Simulation summary

Task: estimate the DFT-r2SCAN result for Ta at the Σ13 (431) symmetric tilt grain boundary about [1̄11] in bcc Mo (solute on the Mo site 3.5 Å away from the interface plane, boundary area of 1.01 nm² per solute atom) (remark: this method missed its lab check).
Answer: segregation energy from a substitutional site in bulk Mo (negative if bound) 0.07 eV